First-principles data

r2SCAN+rVV10 gives a surface O atom (bonded to Si, and to Hf of the adsorbate; 0.3 Å below the adsorbate-free surface's top heavy atom) beside the adsorbed product of the step O-HfBr3* + H2S → O-HfBr2(SH)* + HBr (earlier: HfBr4 binds at O-H and loses Br as HBr) on α-cristobalite SiO2(101) with 4.9 single silanols per nm² (coverage 0.61 per nm²) (remark: the product may have lower forms) a bond length O-Si of 1.62 Å and a bond length O-Hf (to the adsorbate) of 1.92 Å.